Computed values

According to r2SCAN+rVV10, the short-circuited Ni/PbZr0.5Ti0.5O3/Ni heterostructure (tetragonal P4mm film, all layers (001)-oriented) (16 cation planes thick, ending in (Zr,Ti)O2 below and PbO above, ordered alloy, fcc Ni strained to fit the film, single domain, polarized away from the top interface, planes counted from the interface that the polarization points away from) (remark: not checked against measurements; an interface reacted) has a cation–anion polar displacement along the film normal in cation plane 13 of 0.40 Å, a cation–anion polar displacement along the film normal in cation plane 14 of 0.31 Å, a cation–anion polar displacement along the film normal in cation plane 15 of 0.30 Å and a cation–anion polar displacement along the film normal in cation plane 16 of 0.22 Å. At the r2SCAN+rVV10 level, the short-circuited Fe/BaTiO3/Fe heterostructure (tetragonal P4mm film, all layers (001)-oriented) (16 cation planes thick, ending in TiO2 below and BaO above, bcc Fe strained to fit the film, abrupt single-domain model, polarized away from the top interface, reached by spontaneous reversal from the opposite polarity, planes counted from the interface that the polarization points away from) (remark: not checked against measurements) shows a cation–anion polar displacement along the film normal in cation plane 13 of 0.10 Å, a cation–anion polar displacement along the film normal in cation plane 14 of 0.11 Å, a cation–anion polar displacement along the film normal in cation plane 15 of 0.11 Å and a cation–anion polar displacement along the film normal in cation plane 16 of 0.05 Å.